Simulation summary

AM05 gives orthorhombic Ta5Sn (Cmmm) a theoretical bandgap of 0.00 eV.